Crystal & Case & Method & Remark & Result \\
\hline
2×1-reconstructed Si(001) with rebonded SB steps, otherwise H-terminated & reaction C2H2(g) → C2H2* (addition to dangling bonds; one C atom bonds to each site) at the two atoms of the upper terrace's last dimer (bare Si and bare Si), slab model with a 4.73 nm² lateral cell & r²SCAN+rVV10 & not checked against measurements; one of the step's bonds has already formed & binding energy before reaction (negative if bound) -0.82 eV \\
α-cristobalite SiO2(101) with 4.9 single silanols per nm² & reaction O-H* + SiMe3Cl → O-SiMe2Cl* + CH4 (first ligand exchange), 1.63 nm² cell & HSE06-D3(BJ)//r²SCAN+rVV10 & not checked against measurements & binding energy before reaction (negative if bound) -0.61 eV; reaction energy at the most stable site found, from separated reactants to separated products -1.69 eV \\
TiN(111), with a full layer of O in the places of the next N, and H on one O in three & etch step *Ti + *OH + HCl(g) → *Ti-Cl + H2O(g) (HCl turning OH into H2O), periodic surface cell, 0.93 nm² in area & r²SCAN+rVV10 & not checked against measurements & initial-state adsorption energy E$_{ads}$ (negative values indicate binding) -0.58 eV; reaction energy from the separated reactants to the separated products, at the best site found 0.05 eV \\
hydroxylated (-111) surface of monoclinic HfO$_{2}$, bearing 2.3 terminal and 2.3 bridging OH groups per square nanometre & reaction O-HfI3* + H2O → O-HfI2(OH)* + HI (co-reactant's ligand exchange; following O-H* + HfI4 → O-HfI3* + HI; the grafted Hf is bonded to two O and one OH of the surface), slab model with a 1.31 nm² lateral cell & r²SCAN+rVV10 & not checked against measurements & binding energy before reaction (negative if bound) -1.75 eV; energy of the separated products relative to the separated reactants 0.19 eV; reaction energy at the most stable site found, from separated reactants to separated products 0.03 eV; energy of reaction from isolated reactants to adsorbed products, before any product desorbs -0.39 eV; ΔE$_{des}$ of the gaseous product 0.57 eV \\